Crystal, Symmetry, System, Method, Remark, Typical nearest-neighbour Ar–Ar separation [Å], Typical shortest Ar–Ru distance for each Ar atom [Å], Typical shortest Ar–Al distance for each Ar atom [Å], Typical nearest-neighbour Ru–Ru separation [Å], Typical shortest Ru–Al distance for each Ru atom [Å], Typical nearest-neighbour Al–Al separation [Å]
RuAl, Pm-3m, "randomly placed Ar atoms on Ru sites, 6.1 per 100 lattice sites, or 12% of the Ru sites", DFT-PBEsol, many defects may have changed form on relaxing, 3.24, 2.71, 2.63, 2.95, 2.49, 2.83